Computed values

Crystal, Case, Method, Remark, Result
"SiO₂ (amorphous, OH coverage 4.1 nm⁻²)", "reaction (O)2Si(SiCl3)Cl* + H2O → (O)2Si(SiCl3)(OH)* + HCl (co-reactant's ligand exchange; following O-H* + Si2Cl6 → O-Si(SiCl3)Cl2* + HCl and then O-H* + O-Si(SiCl3)Cl2* → (O)2Si(SiCl3)Cl* + HCl; the grafted Si is bonded to two O of the surface; SiCl3 = trichlorosilyl), in-plane supercell area of 1.45 nm²", transition-state theory on rev-vdW-DF2//r²SCAN+rVV10, r2SCAN+rVV10 missed its lab check on barriers; a higher saddle may lie on the way; one patch of a glass that a learned potential made, "log10 of the rate constant of crossing the barrier in s⁻¹ (from the adsorbed state, 300 °C) 5.3; log10 of the rate constant of crossing the barrier in s⁻¹ (from the adsorbed state, 400 °C) 6.1"
"Ge(100)-(2×1), with one H on each dimer atom", "reaction Ge-H* + AlCl3 → Ge-AlCl2* + HCl (ligand exchange on a hydrogen-ended surface), 1.28 nm² cell", transition-state theory on r²SCAN+rVV10, not checked against measurements; a higher saddle may lie on the way; other bonds change too; the products lie above the transition state, "log10 of the rate constant of crossing the barrier in s⁻¹ (from the adsorbed state, 300 °C) 1.9; log10 of the rate constant of crossing the barrier in s⁻¹ (from the adsorbed state, 400 °C) 3.6"
amorphous Al2O3 with 7.2 OH per nm², "reaction O-H* + InMe3 → O-InMe2* + CH4 (first ligand exchange), 1.11 nm² cell", transition-state theory on r²SCAN+rVV10, this method missed its lab check on barriers; one patch of a glass that a learned potential made, "log10 of the rate constant of crossing the barrier in s⁻¹ (from the adsorbed state, 100 °C) 7.2; log10 of the rate constant of crossing the barrier in s⁻¹ (from the adsorbed state, 200 °C) 8.4; log10 of the rate constant of crossing the barrier in s⁻¹ (from the adsorbed state, 300 °C) 9.2; log10 of the rate constant of crossing the barrier in s⁻¹ (from the adsorbed state, 400 °C) 9.7"
otherwise H-terminated (110) face of diamond, "reaction SiH3* → SiH2* + H* (decomposition of an adsorbed fragment; the group's H moves to a surface C atom that is bonded to its site) at two bonded surface atoms (C-SiH3 and bare C), in-plane supercell area of 1.07 nm²", transition-state theory on RPBE//r²SCAN+rVV10, r2SCAN+rVV10 missed its lab check on barriers; the reference surface relaxed to a lower form, log10 of the rate constant of crossing the barrier in s⁻¹ (700 °C) 8.3; log10 of the rate constant of crossing the barrier in s⁻¹ (900 °C) 9.1; log10 of the rate constant of crossing the barrier in s⁻¹ (1100 °C) 9.7
"clean germanium-terminated silicon (001) surface, 2×1", "reaction Al (second layer) + Ge (top layer) → Al (top layer) + Ge (second layer) (direct exchange between the top two layers; the two bonded atoms swap places directly, with no adatom or vacancy to help), A = 2.36 nm² per surface cell", transition-state theory on RPBE//r²SCAN+rVV10, not checked against measurements; the reference surface relaxed to a lower form, log10 of the rate constant of crossing the barrier in s⁻¹ (400 °C) 6.8; log10 of the rate constant of crossing the barrier in s⁻¹ (600 °C) 8.4; log10 of the rate constant of crossing the barrier in s⁻¹ (800 °C) 9.4; log10 of the rate constant of crossing the barrier in s⁻¹ (1000 °C) 10.1
bare bixbyite Y2O3(111), "ligand transfer O* + MoF6 → O-MoF5* + F*, which hands F to a top Y atom (originally bonded to 5 O), 1.94 nm² cell", transition-state theory on HSE06-D3(BJ)//r²SCAN+rVV10, not checked against measurements; a higher saddle may lie on the way; the barrier may be largely the molecule's release from another site, "log10 of the rate constant of crossing the barrier in s⁻¹ (from the adsorbed state, 150 °C) 6.0; log10 of the rate constant of crossing the barrier in s⁻¹ (from the adsorbed state, 250 °C) 7.4; log10 of the rate constant of crossing the barrier in s⁻¹ (from the adsorbed state, 350 °C) 8.3"
(0001) surface of β-Si₃N₄ terminated by NH₂ (6.0 nm⁻²) and NH (6.0 nm⁻²), "etch step (*N)2(*NH)Ti(NH2) + HF(g) + H2O(g) → (*N)2(*NH)TiF + H2O(g) + NH3(g) (HF replacing NH2, with H2O as the proton's relay; Ti in place of the reacting Si atom), simulation cell of 1.50 nm²", transition-state theory on rev-vdW-DF2//r²SCAN+rVV10, r2SCAN+rVV10 missed its lab check on barriers; a higher saddle may lie on the way; a proton is already shared or passed in the adsorbed state, "log10 of the rate constant of crossing the barrier in s⁻¹ (from the adsorbed state, 25 °C) 7.5; log10 of the rate constant of crossing the barrier in s⁻¹ (from the adsorbed state, 250 °C) 9.7; log10 of the rate constant of crossing the barrier in s⁻¹ (from the adsorbed state, 600 °C) 10.9"
"otherwise clean Si(001)-2×1, with one Ge atom just under the site", "reaction SiH2Cl* → SiH2* + Cl* (decomposition of an adsorbed fragment; the group's Cl moves to a surface Si atom that is three or more bonds from its site, and its Si atom bonds to a surface Si atom that is two bonds from its site) at the two atoms of one dimer (Si-SiH2Cl and Si-Cl), 2.36 nm² cell", transition-state theory on HSE06-D3(BJ)//r²SCAN+rVV10, "r2SCAN+rVV10 missed its lab check on barriers; a state with two lone dangling bonds may have a lower, spin-polarized form; the reference surface relaxed to a lower form", log10 of the rate constant of crossing the barrier in s⁻¹ (400 °C) 7.6
"Si(100)-(2×1), with one H on each dimer atom", "reaction Si-H* + AlMeCl2 → Si-AlCl2* + CH4 (ligand exchange on a hydrogen-ended surface), 1.18 nm² cell", transition-state theory on r²SCAN+rVV10, not checked against measurements, "log10 of the rate constant of crossing the barrier in s⁻¹ (from the adsorbed state, 300 °C) 1.3; log10 of the rate constant of crossing the barrier in s⁻¹ (from the adsorbed state, 400 °C) 2.9"
bare m-HfO₂(-111), "reaction AlMe2(OiPr) → AlMe(OiPr)* + Me* (dissociative adsorption), in-plane supercell area of 1.31 nm²", transition-state theory on rev-vdW-DF2//r²SCAN+rVV10, r2SCAN+rVV10 missed its lab check on barriers; a lower path may exist, "log10 of the rate constant of crossing the barrier in s⁻¹ (from the adsorbed state, 100 °C) 4.5; log10 of the rate constant of crossing the barrier in s⁻¹ (from the adsorbed state, 200 °C) 6.2; log10 of the rate constant of crossing the barrier in s⁻¹ (from the adsorbed state, 300 °C) 7.4; log10 of the rate constant of crossing the barrier in s⁻¹ (from the adsorbed state, 400 °C) 8.2"
Ir(111) with 8.8 O per nm² on its terrace, "etch step *IrO2 + *O → IrO3(g) (the Ir is an adatom, and takes O from the terrace), 1.02 nm² cell", transition-state theory on r²SCAN+rVV10, not checked against measurements; a higher saddle may lie on the way; its electronic state is in doubt; the products lie above the transition state, log10 of the rate constant of crossing the barrier in s⁻¹ (25 °C) -1.4; log10 of the rate constant of crossing the barrier in s⁻¹ (250 °C) 4.8; log10 of the rate constant of crossing the barrier in s⁻¹ (600 °C) 8.1